Calculated properties

(0001) surface of β-Si₃N₄ bearing 6.0 NH₂ and 6.0 NH per square nanometer, band of the Si-N stretch of NH2 bonded to Si (mixed with the motion of the slab's own bonds; 4 modes per cell) at the reacting site before the step N-H* + MoF6 → N-MoF5* + HF, 1.5 nm² supercell; DFT-PBEsol; bond length averaged over the stretching bonds: 1.732 angstrom
SiO₂ (amorphous, surface OH: 4.1 nm⁻²), band of the antisymmetric Si-C stretch of CH3 bonded to Si (mixed with the rock of CH3 bonded to Si; skeletal bend at Si bonded to two C, N and O; one mode per cell) at the reacting site before the step O-H* + O-SiMe2(NMe2)* → (O)2SiMe2* + HNMe2 (earlier: SiMe2(NMe2)2 binds at O-H and loses NMe2 as HNMe2), 1.5 nm² supercell; DFT-PBEsol (remark: one small patch, and a learned potential made the glass); bond length averaged over the stretching bonds: 1.857 angstrom
adsorbate-free Si(001)-(2x1), band of the antisymmetric Ge-H stretch of GeH3 bonded to Ge (2 modes per cell) at the reacting site after the step GeH4(g) → GeH3* + H* (at neighbouring atoms of two dimers in one row (bare Ge and bare Ge)), 2.4 nm² supercell; r2SCAN+rVV10 (remark: the product may have lower forms); bond length averaged over the stretching bonds: 1.527 angstrom; interatomic force constant along the bond axis, from the Cartesian Hessian: 16.0 eV/Å²
hydroxylated (1̄11)-oriented monoclinic HfO₂ surface with 2.3 × 10¹⁴ terminal and 2.3 × 10¹⁴ bridging OH per cm², band of the O-H stretch of weakly hydrogen-bonded OH bonded to Hf (the higher in wavenumber of 2 such; one mode per cell) at the reacting site after the step O-H* + HfI4 → O-HfI3* + HI, 1.3 nm² supercell; rev-vdW-DF2 (remark: the product may have lower forms); bond length averaged over the stretching bonds: 0.974 angstrom